YAgLiCl5 [C2/c]
functional: r2SCAN+rVV10 shifted to the HSE06 gap
refractive index n (λ → ∞): 1.77
electronic contribution to the dielectric constant: 3.13
index of refraction n for 589 nm light: 1.80
static electronic birefringence: 0.050
double refraction for 589 nm light: 0.054
Abbe number Vd: 39

Zr2Sc3 [C2/c]
functional: DFT (r2SCAN)
reflectivity (450 nm): 59 %
reflectivity (550 nm): 57 %
reflectivity (633 nm): 57 %
reflectivity (650 nm): 56 %

InHf2B [R-3m]
functional: DFT (r2SCAN)
dip position in the reflection spectrum: 600 nm
reflectance at the dip minimum: 46 %

Ta3S2 [I4/mmm]
functional: r2SCAN+rVV10
number of 5d electrons per tantalum atom in filled states: 4.0
occupied Ta 5d band center relative to the Fermi level: -3.26 eV
number of 3p electrons per sulfur atom in filled states: 4.4
occupied S 3p band center relative to the Fermi level: -5.68 eV